First-principles data

Crystal, Case, Theory, Remark, Quadrupole coupling constant C_Q of ¹¹⁵In [MHz], Quadrupolar asymmetry parameter ηQ
amorphous InGaZnO4, "In atom (bonded to 5 O; 2.08 Å from the defect) at an O vacancy (charge +2; the missing O was bonded to 2 In and 1 Zn; nearest metals Zn at 2.0 Å, In at 2.1 Å, In at 2.3 Å, Zn at 2.7 Å and Zn at 3.1 Å)", r2SCAN, "such values missed their lab check, which had only other elements; a learned potential made the glass; the sign means little, as η is near 1", 180, 0.98